Computed values

Calculations on cubic Ce3GaO (Pm-3m) with HSE06 yield a magnetic moment per atom of 0.64 μB/atom.

Calculations on tetragonal HfZrSn (P4/nmm) with HSEsol yield an electronic density of states near the Fermi level (within about 0.2 eV) of 0.590 states/eV per atom.

Calculations on tetragonal TiTa2Mo5 (I4/mmm) with LDA yield a computed band-gap energy of 0.00 eV.

Calculations on hexagonal ZrReSi (P-62m) with LDA yield an E_form of -0.83 eV per atom.